| formula | system | functional | remark | hole Schottky barrier height with polarization pointing toward the interface [eV] |
|---|---|---|---|---|
| a shorted capacitor of polar (Pca21) HfO2 (001) between B-ended TiB2(0001) electrodes | 8 cation planes thick, AlB2-type TiB2 strained to fit the film, abrupt single-domain model, polarization counted from cubic fluorite | RPBE on r²SCAN+rVV10 geometries | the same calculation in HSE06 missed its lab check | 1.61 |
| ferroelectric Pca2_1 ZrO2(001) film sandwiched between Rh(111) electrodes under short-circuit conditions | sharp-interface monodomain model, 8 cation planes, fcc Rh strained to the film's in-plane cell, cubic fluorite reference for P | PBEsol on r²SCAN+rVV10 geometries | the same calculation in HSE06 missed its lab check | 1.55 |
| a shorted capacitor of polar (Pca21) HfO2 (001) between N-ended ZrN(111) electrodes | 8 cation planes thick, rock-salt ZrN strained to fit the film, abrupt single-domain model, polarization counted from cubic fluorite | RPBE on r²SCAN+rVV10 geometries | the same calculation in HSE06 missed its lab check; the electrode is strained by up to 6.9%; an electrode reconstructed | 0.85 |